| Compound | Space group | Method | Remark | Net moment [μB/atom] |
|---|---|---|---|---|
| Ru₄MgSc₃ | Im-3m, no. 229 | r2SCAN | the magnetic order is undecided | 0.11 |
| AgTl₅S₈ | P-4, no. 81 | r2SCAN+rVV10 | - | 0.00 |
| Mg2HgCdS4 | I-42m | r2SCAN | - | 0.00 |
| Ti₃Te | Pm-3n, no. 223 | r2SCAN+rVV10 | the magnetic order is undecided | 0.34 |
| PtBaP₂O₇ | C2/c, no. 15 | r2SCAN+rVV10 | - | 0.00 |
| chalcopyrite-type SnZnP₂ | - | HSE06 | - | 0.00 |
| ScMnRh2 | P4/mmm | r2SCAN | the magnetic order is undecided | 1.15 |
| ReAlSi | I4mm | HSE06 | - | 0.00 |
| Mo₂IrO₆ | P4₂/mnm, no. 136 | SCAN | the magnetic order is undecided | 0.11 |
| Ta5AlGe2 | I4/mcm | r2SCAN | - | 0.00 |
| VTaB₂ | Amm2, no. 38 | r2SCAN | - | 0.00 |
| CrFeSr₂AsO₃ | P4/nmm, no. 129 | r2SCAN | - | 0.00 |